Calculated properties

With r2SCAN+rVV10, we obtain for a single C atom adsorbed on Zn(0001) a shortest distance to an Zn atom at the transition state of the lowest-barrier hop of 1.90 angstrom, a h$_{TS}$ of the easiest hop (zero at the clean surface's outermost atom) of 1.47 angstrom, a net atomic charge from Bader analysis at the saddle of the easiest hop of -1.05 e and an unsigned Hirshfeld spin moment of the adatom in the transition state for the easiest hop of 0.00 μB.